Calculations on a surface Hf atom (bonded to 3 O and 4 F, and to N of the adsorbate; 2.0 Å below the adsorbate-free surface's top heavy atom) beside intact adsorbed HNMe2 on fluorinated monoclinic HfO2(-111) surface (18.3 F/nm²) (adsorbed at an areal density of 0.76/nm²) with PBEsol ΔSCF on r²SCAN+rVV10 geometries (remark: its lab check passed, but had no case like this; the surface is metastable, as it has a lower form; a bond of the surface opens; less sure for a transition metal in a compound) yield an E_B(Hf 4f7/2) − E_B(substrate Hf 4f7/2) of 0.94 eV.